F⁻-induced rupture of the Ge–Ge bond in the model SiGe cluster GeH(GeH₃)(SiH₃)-GeH₃ in water, 3 further explicit waters, etchant at 1 mol/L, direct path with no adduct
functional: ωB97M-V/SMD//B3LYP-D4
remark: this method missed its lab check
free energy of the pre-reaction complex with respect to the isolated reactants at 25 °C: 33.9 kJ/mol
relative free energy of the post-cleavage intermediate carrying a new group on its center (25 °C, sum of isolated reactants set to zero): 137.7 kJ/mol
Gibbs free energy of TS2 (Ge–O bond formation with H transfer) relative to the separated reactants at 25 °C: 163.4 kJ/mol
free energy of the product complex with respect to the isolated reactants at 25 °C: 70.3 kJ/mol